{"compound": "PbSnHf2O6", "space_group": "P4/mmm", "system": "at 9 GPa", "method": "HSE06@PBE", "calculated smallest direct gap [eV]": 3.022}